Formula, Symmetry, System, Method, Remark, Result
InP, F-43m, "Ti on In's site at the P core of the 30° Shockley partial, Burgers vector 1/6⟨112⟩, line along ⟨110⟩, glide plane (111), core structure: glide set, with its core atoms paired along the line, one defect per 16.7 Å of line", HSE06 on r²SCAN geometries, the same calculation in r2SCAN missed its lab check in Si, "dislocation binding energy of the defect with charge 0, positive if attractive 0.19 eV; dislocation binding energy of the defect with charge +1, positive if attractive 0.16 eV"
SiC, F-43m, "Nb replacing Si at a full screw dislocation, Burgers vector 1/2⟨110⟩, line along ⟨110⟩, core structure: glide set, reconstructed with a double period, one defect per 12.3 Å of line", HSE06 on r²SCAN geometries, the same calculation in r2SCAN missed its lab check in Si, binding energy to the dislocation (positive = attractive) at a Fermi level 0.49 eV above the VBM 1.25 eV; binding energy to the dislocation (positive = attractive) at a Fermi level 2.23 eV above the VBM 1.82 eV
GaAs, F-43m, "V_Ga at the Ga core of the perfect 60° dislocation, Burgers vector 1/2⟨110⟩, line along ⟨110⟩, glide plane (111), core structure: glide set, with a 5/7 ring and a single period, one defect per 16.0 Å of line", dielectric-dependent r²SCAN hybrid on r²SCAN geometries, "the same calculation in r2SCAN missed its lab check in Si; includes the potential of a charged line, which depends on the cell", "dislocation binding energy with the Fermi level at the middle of the band gap, positive if attractive, defect charge -2 in the bulk and -1 at the dislocation core 2.41 eV"
Si, Fd-3m, "V interstitial at the Lomer dislocation, Burgers vector 1/2⟨110⟩, line along ⟨110⟩, glide plane (001), core structure: 5/7 ring, one defect per 15.4 Å of line", HSE06 on r²SCAN geometries, "the same calculation in r2SCAN missed its lab check; may be much too strong, as the cell's other dislocations add to the shear; the clean core has a lower form, which was corrected for; the crystal between the cell's cores is strongly sheared", binding energy to the dislocation (positive = attractive) at a Fermi level 0.23 eV above the VBM 0.34 eV; binding energy to the dislocation (positive = attractive) at a Fermi level 0.93 eV above the VBM 0.68 eV
GaP, F-43m, "Zn on Ga's site at the Ga core of the Lomer edge dislocation, Burgers vector 1/2⟨110⟩, line along ⟨110⟩, glide plane (001), core structure: 5/7 ring, one defect per 15.4 Å of line", DFT-r2SCAN, "this method missed its lab check in Si; may be much too strong, as the cell's other dislocations add to the shear; includes the potential of a charged line, which depends on the cell; the crystal between the cell's cores is strongly sheared", "dislocation binding energy of the defect with charge -1, positive if attractive 0.06 eV"